DFT results

Formula & Theory & Remark & Result \\
\hline
orthorhombic CoGe$_{2}$(110)/C49 ZrSi$_{2}$(010) stack & r²SCAN+rVV10 & - & work of separation 3.37 J/m2; minimum atom–atom distance between film and substrate 2.16 Å \\
TiSi$_{2}$(021) [Cmcm]/rhombohedral Ca$_{2}$AsI(0001) stack & r²SCAN+rVV10 & this method failed a lab check: work of separation & work of separation 0.154 J/m2 \\
orthorhombic Tl$_{2}$BeF$_{4}$(001)/orthorhombic Bi$_{2}$S$_{3}$(100) stack & r²SCAN+rVV10 & - & work of separation 0.298 J/m2; minimum atom–atom distance between film and substrate 2.72 Å; interface dipole (ID) -0.434 eV \\
aragonite-type NdBO$_{3}$(011)/hexagonal MoSe$_{2}$(0001) stack & r²SCAN+rVV10 & - & work of separation 0.449 J/m2; minimum atom–atom distance between film and substrate 3.19 Å; interface dipole (ID) -0.224 eV \\